Calculated properties

HSE06 hybrid DFT predicts that PdCu2Sn4 [R-3m] has a cell volume per atom of 21 Å^3/atom.